Simulation summary

Calculations on an intermediate of the gas-phase protolysis Ru(CH2CHCH2)2(cod) + HCl → Ru(CH2CHCH2)(cod)Cl + CH3CHCH2 (singlet, whose only reacting bonds are the old Ru-C and the new H-C; cod: 1,5-cyclooctadiene) with ωB97M-V//ωB97X-D3(BJ) (remark: not checked against measurements) yield an enthalpy at 298 K relative to the separated reactants of 59.3 kJ/mol.
With r2SCAN-D4//ωB97X-D3(BJ), we obtain for the reactant complex of the gas-phase oxidative addition MoHCp(CO)2 + SiH2Cl2 → MoH(SiH2Cl)CpCl(CO)2 (calculated as a singlet) (remark: not checked against measurements) an enthalpy at 298 K relative to the separated reactants of -165.6 kJ/mol.
Calculations on an intermediate in the insertion reaction TiCl4 + SiHCl → Ti(SiHCl2)Cl3 in the gas phase (on the singlet surface but off the reaction path, with the old bonds as well as the new) with PW6B95-D3(BJ)//ωB97X-D3(BJ) (remark: not checked against measurements) yield an enthalpy at 298 K relative to the separated reactants of -91.6 kJ/mol.
With ωB97M-V//ωB97X-D3(BJ), we obtain for the product complex of the gas-phase ligand exchange WOF4 + SiH2I2 → WOF3I + SiH2FI (singlet) (remark: not checked against measurements) an enthalpy at 298 K relative to the separated reactants of -46.9 kJ/mol.
Calculations on the pre-reactive complex in the gas-phase insertion reaction of TaF5 with SiHCl to give Ta(SiHClF)F4 (calculated as a singlet) with PW6B95-D3(BJ)//ωB97X-D3(BJ) (remark: not checked against measurements) yield an enthalpy at 298 K relative to the separated reactants of -85.0 kJ/mol.
With PW6B95-D3(BJ)//ωB97X-D3(BJ), we obtain for the reactant complex of the gas-phase abstraction Ir(cod)Cp + H → Ir(cyclo[CH2CH2CHCHCH2CHCHCH])Cp + H2 (doublet; cod: 1,5-cyclooctadiene) (remark: not checked against measurements) an enthalpy at 298 K relative to the separated reactants of -55.6 kJ/mol.
Calculations on the product complex of the gas-phase ligand exchange Zr(N(CH3)2)4 + SiH2Cl2 → Zr(N(CH3)2)3Cl + SiH2ClN(CH3)2 (singlet) with r2SCAN-D4//ωB97X-D3(BJ) (remark: not checked against measurements) yield an enthalpy at 298 K relative to the separated reactants of -132.1 kJ/mol.
With r2SCAN-D4//ωB97X-D3(BJ), we obtain for the reactant adduct in the vapor-phase protolysis step Zr(NH2)2Cl2 + NH3 → Zr(NH2)3Cl + HCl (calculated as a singlet) (remark: not checked against measurements) an enthalpy at 298 K relative to the separated reactants of -75.2 kJ/mol.